First-principles data

WSi4C5 [P3m1], Ge substituting for Si (site 2 of 4), 1 in 16
functional: PBEsol
D(E) averaged from about 0.4 eV below to about 0.4 eV above E_F: 0.202 states/eV per atom

CaCuAs [P31m], Co substituting for Cu, 1 in 9
functional: HSE06
remark: doubtful: it includes the strain energy of another functional's geometry
ΔE_sub: -0.07 eV

TiNb2Mo [Fm-3m], (110) surface, 11.3 Å film
functional: optB88-vdW
electron work function: 4.64 eV

Nb3W2Mo4 [P-3m1]
functional: r2SCAN
E_f: -0.10 eV/atom

half-Heusler TiIrAs(110) [F-43m, no. 216], d_slab = 10.4 Å
functional: r2SCAN
electron work function: 4.23 eV

cadmium(II) selenide(100) [Pmmn, no. 59], d_slab = 4.3 Å
functional: r2SCAN
E_vac − E_CBM: 3.82 eV
expt.: CdSe (P63mc): electron affinity 4.95 eV (approximate value)

europium palladium germanide EuPdGe3 [I4mm, no. 107]
functional: HSE06
magnetization M: 1.38 μ_B/atom

potassium copper selenide KCuSe [P63/mmc, no. 194], point defect As_Se, 1 of 8 replaced
functional: B3PW91
remark: doubtful: a missing or small moment may come from starting with too little spin, or none
M_tot per cell: 0.000 μB
largest local magnetic moment (spin contribution): 0.000 μB